Computed values

Crystal & Symmetry & Case & Method & Remark & Result \\
\hline
HfF4(100) & - & ligand transfer F* + Al(CH3)3 → CH3* + AlF(CH3)2, which hands CH3 to a top Hf atom (originally bonded to 6 F; already with 2 CH3 in place of as many F), 1.52 nm² cell & ωB97M-V//r²SCAN+rVV10 & r2SCAN+rVV10 missed its lab check on barriers; a higher saddle may lie on the way; a lower path may exist; the barrier may be largely the molecule's release from another site; the saddle covers only part of the step; the saddle may be that of another motion & energy barrier from the adsorbed state 1.77 eV; apparent activation barrier relative to the separated reactants 0.39 eV \\
missing O atom near the interface of amorphous HfO2 with amorphous InGaZnO4 & - & 1.1 angstroms inside the HfO2 (amorphous) from interface 1 & TASK & one site in one model; one charge is only metastable; the defect moves or rebonds away from this site; a lower state of another sort isn't counted; a lower structure may be missing; the same calculation in HSE06 missed its lab check & +2/+1 CTL referenced to the VBM of amorphous InGaZnO4 5.15 eV; +2/0 CTL referenced to the VBM of amorphous InGaZnO4 4.28 eV \\
disilicon dinitride oxide (Si2N2O) & Cmc2_1, orthorhombic & O-Al pair (O_N–Al_Si), most favourable atomic arrangement for each defect charge & HSE06 & the supercell may bias an open shell's anisotropy; not checked against measurements & ε(+1/0) − E_VBM at ΔV/V = -1.5% (hydrostatic) 0.064 eV; ε(+1/0) − E_VBM at ΔV/V = +1.5% (hydrostatic) 0.020 eV; ε(+1/0) − E_VBM at -2% biaxial (001) strain 0.158 eV; (+1/0) charge transition level above the VBM at -1% strain under uniaxial stress along [100] 0.056 eV; (+1/0) charge transition level above the VBM at +1% strain under uniaxial stress along [100] 0.022 eV \\
low-cristobalite SiO2 (101) facet terminated by single silanols at 4.9/nm² & - & O atom (in C5H5FeO3; bonded to 2 O) of the adsorbed product of the step O-Fe(C5H5)* + O3 → O-Fe(C5H5O3)* (earlier: FeCp2 binds at O-H and loses Cp as CpH), adsorbate coverage of 0.61 per nm² & r²SCAN ΔSCF on r²SCAN+rVV10 geometries & not checked against measurements; the product may have lower forms; less sure, as electrons probably drifted into a level that the hole pulls down & O 1s chemical shift relative to O with 2 O neighbors in gas-phase O3 -7.08 eV; final-state shift ΔEf of the O 1s level relative to O bonded to 2 O in gaseous O3 -2.22 eV \\
tungsten(IV) sulfide (WS2) & - & tungsten recoil atom, 2H phase, CN = 6 (S), 150-atom supercell, T = 0 K, r2SCAN+rVV10 lattice parameters, v₀ ∥ [-1 0.73 0.27 -0.02], 55° from a bond axis, miss distance 0.8 Å to the W atom 3.1 Å ahead, single MD trajectory, 51.4 eV PKA & r2SCAN & not checked against measurements & trajectory's peak potential energy above that of the defect-free crystal 39.12 eV \\
h-BN & P63/mmc & Al on B's site next to Si on B's site, at the measured lattice, charge -1, atom: Si with 3 N at 1.72 to 1.76 Å and 1 B at 2.13 Å, part of the defect & PBEsol ΔSCF on r²SCAN geometries & such values missed their lab check; the frozen core may make Si's shifts 10 to 20% too large & Si 2p XPS chemical shift vs. Si on the B site (q = +1) -3.50 eV \\
amorphous In-Zn oxide (In:Zn = 2:1) & - & In atom (bonded to 6 O at 2.07 to 2.35 Å), defect-free, quenched sample 6 & r²SCAN with semicore states & such values missed their lab check, which had only other elements; a learned potential made the glass & C_Q (e²qQ/h) of ¹¹⁵In -187 MHz \\
the gas-phase abstraction SiH3N(CH3)2 + Br → SiH2N(CH3)2 + HBr & - & - & collision-limit rate theory on r²SCAN-D4//ωB97X-D3(BJ) & no saddle was found, and the real rate may be far lower & log10 k∞ at 100 °C (upper limit, k∞ in cm³ molecule⁻¹ s⁻¹) -9.5; log10 k∞ at 200 °C (upper limit, k∞ in cm³ molecule⁻¹ s⁻¹) -9.4; log10 k∞ at 300 °C (upper limit, k∞ in cm³ molecule⁻¹ s⁻¹) -9.4; log10 k∞ at 400 °C (upper limit, k∞ in cm³ molecule⁻¹ s⁻¹) -9.3 \\